Q: What does r²SCAN give for Bi₃CoRu₃O₁₃ in Cm?
A: The ΔE_f is -1.20 eV atom⁻¹.